Calculated properties

PdCu2Al3 in P4/mmm, +0.8% biaxial strain in the (001) plane by r²SCAN -> electronic density of states near the Fermi level (within about 0.2 eV) 0.229 states/eV per atom, elastic strain energy 0.847 meV/atom, average in-plane normal stress (+ tensile, − compressive) 1.341 GPa